Simulation summary

With r2SCAN-D4//ωB97X-D3(BJ), we obtain for the gas-phase dissociative electron attachment e⁻ + CS → C + S⁻ (remark: not checked against measurements) a 0 K thermochemical threshold energy of 5.09 eV. With r2SCAN-D4//ωB97X-D3(BJ), we obtain for the gas-phase ion-pair formation e⁻ + NiCl2(SMe2) → NiCl2⁻ + Me2S⁺ + e⁻ (remark: not checked against measurements) a 0 K thermochemical threshold energy of 6.93 eV. Calculations on the gas-phase ion-pair formation e⁻ + Co(allyl)(CO)3 → Co(allyl)(CO)2⁻ + CO⁺ + e⁻ with r2SCAN-D4//ωB97X-D3(BJ) (remark: not checked against measurements; the double hybrid and the other functionals disagree) yield a 0 K thermochemical threshold energy of 14.12 eV. With CCSD(T)//ωB97X-D3(BJ), we obtain for the AsBr3 + O⁺ + 2e⁻ channel in the electron ionization of gas-phase AsOBr3 (remark: not checked against measurements) a 0 K thermochemical threshold energy of 16.65 eV. With ωB97M-V//ωB97X-D3(BJ), we obtain for dissociative attachment of a free electron to an isolated IrH molecule to form Ir⁻ and H (remark: not checked against measurements) a 0 K thermochemical threshold energy of 1.63 eV. Calculations on the electron-attachment-induced cleavage of vapor-phase TeHBr into neutral TeBr and the atomic hydrogen anion with B2GP-PLYP-D3(BJ)//ωB97X-D3(BJ) (remark: not checked against measurements) yield a 0 K thermochemical threshold energy of 1.94 eV. Calculations on the gas-phase dissociative ionization e⁻ + TeCl(NMe2) → Te(NMe2) + Cl⁺ + 2 e⁻ with B2GP-PLYP-D3(BJ)//ωB97X-D3(BJ) (remark: not checked against measurements) yield a 0 K thermochemical threshold energy of 15.56 eV. Calculations on the gas-phase dissociative electron attachment e⁻ + ZnCl2(C2H4) → ZnCl(C2H4)⁻ (as loosely held pieces) + Cl with B2GP-PLYP-D3(BJ)//ωB97X-D3(BJ) (remark: not checked against measurements) yield a 0 K thermochemical threshold energy of 2.39 eV.